First-principles data

vdW-DF3-opt2 gives a germanium atom occupying a gallium lattice site in Sc2Pt2Ga [Immm] (sublattice concentration 1/6) a density of states within about 0.4 eV of the Fermi level of 0.675 states/eV per atom.
r2SCAN meta-GGA gives a tungsten atom occupying a molybdenum lattice site in MoVSe2Te2 [P3m1] (sublattice concentration 1/4) a density of states within about 0.4 eV of the Fermi level of 0.225 states/eV per atom, a spin polarisation near the Fermi level of 15.93 %, a net spin moment of the cell of 3.975 μB and a largest spin moment on one atom of 1.134 μB.